Formula; Space group; System; Theory; Remark; Result
AlHgZn2Sr2; P-6m2; -; HSE06; -; DOS near EF (about ±0.4 eV) 0.500 states/eV per atom
(0 0 1) Ni7Co4Fe surface; P-1; 6.0 Å film; PBEsol; -; total magnetic moment per atom 1.2 Bohr magnetons per atom
MgPtAl5; P4/mmm; Ga substituting for Al (11-fold site), 1 in 20; AM05; -; DOS near EF (about ±0.4 eV) 0.338 states/eV per atom
SrRuO3 (SRO); I4/mcm; zirconium substituting for strontium, 1 in 8; r2SCAN; doubtful; substitutional energy -0.3 eV
GdAgSi; P-62m; -; MACE-MPA-0 (machine-learned potential); -; "shear modulus (VRH average) 49.86 GPa; isotropic Young's modulus in the Voigt–Reuss–Hill (VRH) scheme 124.3 GPa; elastic constant C11 133.9 GPa; elastic constant C12 45.36 GPa; elastic constant C13 58.55 GPa; elastic constant C33 144.4 GPa"
AlCu7Ni6; Amm2; -; PET-OMat-S (machine-learned potential); -; formation energy from the elements 0.0 eV atom⁻¹
RuCu2O5; C2/m; neutral Cu-on-Ru antisite, 32-atom cell; OFR2; -; DOS near EF (about ±0.4 eV) 0.576 states/eV per atom
AgScRb2F6; Fm-3m; neutral rubidium-site vacancy, 30-atom cell; r2SCAN; -; max. atomic spin moment ms 0.293 μB
AlBiO3; -; slab cut parallel to the (001) plane, about 10 Å thick (on the ordered crystal's own axes), with Y for the outermost Bi; HISS+SOC; -; theoretical VBM–CBM gap 4.3 eV
(1 0 0) V2ZrB2 surface; I4/mmm; 6.8 Å film; HSE06; -; DOS near EF (about ±0.2 eV) 0.539 states/eV per atom
AlRh2Nb; P4/mmm; neutral rhodium on the aluminum site, 32-atom cell, from the pure elements; r2SCAN; -; formation energy E_f 3.5 eV
Zn2Au2Ca3Sb4; P-3m1; lutetium substituting for calcium (12-fold site), 1 in 9; r2SCAN; -; DOS near EF (about ±0.4 eV) 0.256 states/eV per atom
WNi4; I4/m; (101) surface, 11.9 Å film; r2SCAN+rVV10; -; E_vac − EF 4.9 eV
(1 0 0) RhRuSrP2 surface; I-4m2; 5.9 Å film; LDA; -; E_vac − EF 4.0 eV
SrTiSn3; P63/mmc; (11-20) surface, 10.4 Å film; r2SCAN; -; surface energy per unit area 1.0 J m-2
VMg2I6; C2/m; -; EV93; doubtful; hole effective mass (harmonic mean over directions) 3.177 m_0